## glassy phosphosilicate network of composition Si$_{32}$P$_{4}$O$_{74}$ with 0.125 P atoms per Si, reaction P-O + HF → P-F + H-O of one molecule with one P-O bond, at one 1.57 Å bond picked as typical, with the attacked P bonded to 4 O, and the leaving O to 1 P and 1 Si at an angle of 132° to the bond
rev-vdW-DF2 on r2SCAN+rVV10 geometries results
remark: the same calculation in r2SCAN+rVV10 missed its lab check on reaction energies; the glass is a bond-switching model
ΔE$_{r}$ with respect to the isolated gas molecule and the empty glass host (exothermic if < 0): -0.01 eV